Calculated properties

transition state for hydrolytic cleavage of the Mo-O bond of the MoO2(OH)-OMoO2OH cluster of MoO3 under acid attack by H3O⁺ in water, 3 further explicit waters, etchant at 1 mol/L, hydrolysis; at this point: Mo-O breaks / ωB97M-V/SMD//B3LYP-D4 / intrinsic atomic orbital charge on the leaving O -0.56 e